crystal; symmetry; method; result
Sc8RuIr2; C2/m; r²SCAN; "zz component of the Ir electric-field-gradient tensor in its principal axis system -22.9 ×10²¹ V/m²; η_Q(Ir) 0.83"
K2Au2ThSe4; #12; r2SCAN+rVV10; "zz component of the Au electric-field-gradient tensor in its principal axis system 14.9 ×10²¹ V/m²; η_Q(Au) 0.04"
Sc6OsZn5; #65; r²SCAN; "zz component of the Os electric-field-gradient tensor in its principal axis system 2.41 ×10²¹ V/m²; η_Q(Os) 0.01; absolute value of eQV_zz/h at the osmium nucleus 50.2 MHz; highest nuclear quadrupole resonance frequency of osmium 25.1 MHz"
Ca3PtIn3Si2; #189; r²SCAN; "zz component of the Pt electric-field-gradient tensor in its principal axis system 10.0 ×10²¹ V/m²; η_Q(Pt) 0.00"